Calculated properties

Formula  Space group  System  Method  Remark  Result
(100) germanium with a 2×1 dimer reconstruction and every dimer atom singly H-terminated  -  etch step (*Ge)2(*GeH)GeH + N2O(g) → (*Ge)2GeH-O-*GeH + N2(g) (N2O inserting O into the Ge-Ge dimer bond), 1.28 nm² cell  transition-state theory on r²SCAN+rVV10  this method missed its lab check on barriers; a lower path may exist  log10 of the elementary-step rate per free surface site in s⁻¹ from the gas at p = 1 Torr and T = 25 °C -22.4; log10 of the elementary-step rate per free surface site in s⁻¹ from the gas at p = 1 Torr and T = 250 °C -11.6; log10 of the elementary-step rate per free surface site in s⁻¹ from the gas at p = 1 Torr and T = 600 °C -5.6; log10(k/s⁻¹) for barrier crossing from the adsorbed state at 25 °C -15.4; log10(k/s⁻¹) for barrier crossing from the adsorbed state at 250 °C -3.7
otherwise H-covered Si(111)  -  those unreacted Si-H bonds that were held in place (6 per cell) around the step SiH2Cl2(g) → SiH2Cl* + Cl* (at two neighbouring top atoms (bare Si and bare Si)), 1.2 nm² cell  finite-field PBEsol  not checked against measurements; the product may have lower forms; each bond is taken as a local mode  total IR int. of their str. modes (after step, out-of-plane E-field) 37 km/mol
amorphous phase of In-Ga-Zn-O with 2:3:1 cation stoichiometry  -  O atom (bonded to 2 Ga and 1 Zn; 2.88 Å from the defect) at an O vacancy (charge +2; the missing O was bonded to 1 In and 2 Ga; nearest metals In at 1.9 Å, Ga at 2.5 Å, Ga at 2.6 Å, Ga at 3.0 Å and Ga at 3.3 Å)  HSE06 on r²SCAN geometries  such values missed their lab check; a learned potential made the glass  ¹⁷O C_Q 5.19 MHz
amorphous phase of In-Ga-Zn-O with 1:4:1 cation stoichiometry  -  Zn atom (bonded to 5 O; 3.93 Å from the defect) at interstitial H (charge -1; as H on metal; nearest metals In at 1.9 Å, In at 2.1 Å, Ga at 2.8 Å, In at 3.0 Å and Ga at 3.0 Å)  LAK on r²SCAN geometries  such values missed their lab check; a learned potential made the glass; usually not the lowest form at this charge  nuclear quadrupole coupling constant C_Q of ⁶⁷Zn -16.4 MHz
α-tin monoxide  P4/nmm  O vacancy adjacent to N at the O position, charge -1, C1 but nearly C2 symmetry, local vibrational mode: the only one  RPBE at r²SCAN's lattice  its lab check passed, but had no case like this; may lie within the host's longitudinal optical band  harmonic frequency 561 cm^-1
a single W adatom on Cu(100) with Pt in a quarter of its top layer  -  -  transition-state theory on r²SCAN+rVV10  not checked against measurements; a lower route may have been missed; a lower site may have been missed; the adatom is metastable, as it's lower once it enters or rearranges the surface; functionals disagree on its spin; the added element's arrangement is assumed; the prefactor is assumed, and may be tenfold off  single-path hopping rate in the most favorable direction at 25 °C 0.79 s⁻¹; single-path hopping rate in the most favorable direction at 100 °C 390 s⁻¹; single-path hopping rate in the most favorable direction at 250 °C 490000 s⁻¹; single-path hopping rate in the most favorable direction at 400 °C 2.7e+07 s⁻¹
cubic indium arsenide  F-43m  in uniaxial strain normal to (100), lateral lattice held  PBEsol  -  σ_true at 36% tensile strain 14.3 GPa; σ_true at 39% tensile strain 14.3 GPa; σ_true at 42% tensile strain 14.2 GPa; σ_true at 45% tensile strain 14.0 GPa
amorphous Ga-Zn oxide (Ga:Zn = 1:2)  -  O atom (of those within 4 Å) whose 1s level changes most at an O vacancy holding one H (charge -1; with two electrons trapped on metals)  LAK on r²SCAN geometries  such values missed their lab check; a learned potential made the glass; some sites may ionize in a larger cell; some sites include a lasting rearrangement of the glass; most sites are probably less stable than at charge +1  mean magnitude of the ¹⁷O quadrupolar coupling constant C_Q over 23 sites 3.01 MHz; smallest absolute ¹⁷O NQCC (C_Q) of 23 oxygen sites 1.14 MHz; ¹⁷O C_Q magnitude (max of 23 sites) 5.32 MHz; 1σ spread in the magnitude of C_Q(¹⁷O) across 23 sites 1.22 MHz; mean abs(C_Q) of ¹⁷O bonded to 1 Ga and 2 Zn (7 sites) 4.15 MHz; mean abs(C_Q) of ¹⁷O bonded to 1 Ga and 3 Zn (6 sites) 2.54 MHz
monoclinic hafnium oxide  -  Cu in an interstitial position adjacent to La at the Hf position, charge -1, spin 1/2, about C1 symmetry, nucleus: Hf with 7 O at 2.08 to 2.25 Å and 1 Cu at 2.59 Å, 2.59 Å from the atom with the most spin  HSE06  this charge is never the stable one  net spin within the atom's Voronoi cell 0.125 electrons; integrated s spin density inside the atomic PAW sphere 0.001 electrons; PAW-sphere p spin population of the atom 0.003 electrons; integrated d spin density inside the atomic PAW sphere 0.111 electrons
cubic gallium antimonide  F-43m  in biaxial tension in (110), equal strains in the plane, free along its normal  r2SCAN  -  Ga-Sb bond length (most elongated bond) under a biaxial strain of 0% 2.657 Å; Ga-Sb bond length (most elongated bond) under a biaxial strain of 0.8% 2.672 Å; Ga-Sb bond length (most elongated bond) under a biaxial strain of 2% 2.697 Å; Ga-Sb bond length (most elongated bond) under a biaxial strain of 4% 2.741 Å; Ga-Sb bond length (most elongated bond) under a biaxial strain of 6% 2.787 Å; Ga-Sb bond length (most elongated bond) under a biaxial strain of 8% 2.833 Å
(101) surface of α-cristobalite SiO2 with 4.9 Q³ silanols/nm²  -  band of the bend of OH bonded to Hf and Si (one mode per cell) at the reacting site after the step O-HfI3* + H2O → O-HfI2(OH)* + HI (earlier: HfI4 binds at O-H and loses I as HI), 1.6 nm² cell  PBEsol  such values missed their lab check in r2SCAN+rVV10; the product may have lower forms  harmonic vibrational frequency 1274 cm^-1
single titanium adatom at the B-type step edge, with its triangular microfacet, on silver (111)  -  -  r²SCAN+rVV10  the adatom is metastable, as it's lower once it enters or rearranges the surface  ΔE(terrace → step foot) -0.773 eV
reaction Ir(cyclo[CCH2CH2CHCHCH2CH2CH])(MeCp)* → Ir(MeCp)* + cyclo[CCH2CH2CHCHCH2CH2CH]* on Ir(111) precovered with 3.7 N per nm²  -  1.61 nm² cell  harmonic transition-state theory on RPBE//rev-vdW-DF2  an adsorbate's ring lies on the surface, and has nearly left its metal; DFT didn't follow the whole path  lg(k_fwd/s⁻¹) at 200 °C -4.7; lg(k_fwd/s⁻¹) at 300 °C -1.5; lg(k_fwd/s⁻¹) at 400 °C 0.8
one O2 molecule on free-standing graphene with a divacancy  -  -  HSE06-D3(BJ) on r²SCAN+rVV10 geometries  r2SCAN+rVV10 missed its lab check on the few such cases measured; the molecule can also react with the sheet  adsorption energy at the physisorption minimum (negative for binding) -0.081 eV
wurtzite ZnS with 33.3% Ca on the cation sublattice  -  stress-free, one quasi-random Zn32Ca16S48 cell, uniform polarization reversal through the layered hexagonal structure  HSE06 on r²SCAN+rVV10 geometries  not checked against measurements  polarisation switching barrier 143.4 meV per formula unit
amorphous In-Ga-Zn oxide (In:Ga:Zn = 1:2:1)  -  O atom (bonded to 3 Ga; 2.87 Å from the defect) at an O vacancy holding one H (charge -1; as H on metal; the missing O was bonded to 1 In and 2 Ga; nearest metals Ga at 1.9 Å, In at 2.0 Å, Ga at 2.5 Å, Zn at 2.7 Å and In at 3.1 Å)  r2SCAN  not checked against measurements; a learned potential made the glass; metals trap two of the electrons, and in HSE06 such forms are almost never as stable as charge +1; includes a lasting rearrangement of the glass; without the cell's charged background, about 0.2 eV higher per unit of positive charge; with the core hole its sign may differ  O 1s binding energy shift in the initial-state approximation, relative to the O mean in the pristine film -0.01 eV; ΔEB(O 1s, initial state) with respect to the same site in the defect-free cell -0.11 eV
wurtzite GaN  P63mc  Mn on Ga's site next to P on N's site, charge +1, spin 3/2, about Cs symmetry, nucleus: Ga with 4 N at 1.93 to 1.98 Å, 3.28 Å from the atom with the most spin, mean of 2 alike  r²SCAN on HSE06 geometries  the isotropic part lacks core polarization; in a test radical the isotropic part was over 25% off the all-electron value  A_iso(⁶⁹Ga) 33.3 MHz; dipolar hyperfine coupling T(⁶⁹Ga) (A∥ = A_iso + 2T) 1.87 MHz
tetragonal (P42/nmc) ZrO2 with Mg on 3.12% of the cation sites, compensating vacancies on 1.56% of the O sites and uncompensated vacancies on 1.56% of the O sites  -  stress-free, one quasi-random Zr31MgO62 cell  HSE06 on r²SCAN+rVV10 geometries  not checked against measurements  highest occupied level relative to that of the polar Pca2_1 phase, aligned at the anions 0.59 eV; conduction band minimum relative to that of the polar Pca21 phase (aligned at the anions) 0.20 eV
quartz-type germanium dioxide  -  Y at the Ge position, charge +1, spin 1, about C1 symmetry, nucleus: Y with 7 O at 2.01 to 2.87 Å, part of the defect, 3.27 Å from the atom with the most spin  DD-PBE0 on HSE06 geometries  a lower, rearranged state exists; the ground state is unsure; the isotropic part lacks core polarization  isotropic HFCC of ⁸⁹Y 2.81 MHz; ⁸⁹Y dipolar hyperfine coupling constant T (A∥ = A_iso + 2T) 0.07 MHz
the reaction SiH4* → SiH3* + H* on Si-terminated tetragonal WSi2(112) precovered with 4.0 N(CH3)2 per nm²  -  1.24 nm² cell  RPBE//rev-vdW-DF2  it binds differently on the clean surface  change in apparent activation energy relative to the clean surface, both measured from the gas phase 0.80 eV
cubic tungsten  Pm-3n  vacancy-mediated migration of Pd, on W's site, paired with a vacancy of W  r2SCAN  -  q_Bader(Pd) at the transition state -0.79 e; transition-state palladium magnetic moment 0 μ_B; relaxation volume ΔV_rel at the transition state -6.3 Å3; minimum Pd-W distance at the transition state 2.55 Å
amorphous In-Ga oxide (In:Ga = 1:1)  -  Ga atom (bonded to 4 O; 2.29 Å from the defect) at an O vacancy holding one H (charge -1; as H on metal; the missing O was bonded to 2 In and 1 Ga; nearest metals Ga at 1.5 Å, In at 1.8 Å, In at 2.3 Å, Ga at 3.0 Å and Ga at 3.3 Å)  r2SCAN  such values missed their lab check; a learned potential made the glass; it may ionize in a larger cell; metals trap two of the electrons, and in HSE06 such forms are almost never as stable as charge +1  quadrupole interaction constant C_Q of the ⁷¹Ga nucleus 8.1 MHz; electric-field-gradient (EFG) asymmetry η 0.47
NbN  P-6m2  dissolved Sn, rich limits set by the pure elements or spontaneous vacancies, ignoring other compounds  RPBE on r²SCAN geometries  not checked against measurements  equilibrium activation energy for diffusion by the interstitial mechanism, relative to its most stable site (Nb-rich limit) 11.35 eV; equilibrium activation energy for diffusion by the interstitial mechanism, relative to its most stable site (N-rich limit) 13.26 eV
zinc selenide  -  P at the Zn position, charge +1, no free-carrier scattering, 1e20 defects/cm³  PBEsol (partly with r²SCAN force constants) + T-matrix and Boltzmann transport  the same calculation in r2SCAN missed its lab check on dopants that give free carriers; from a small supercell, whose images affect the defect strongly  lattice thermal conductivity at room temperature with defect scattering from the mass difference only 17.3 W/m·K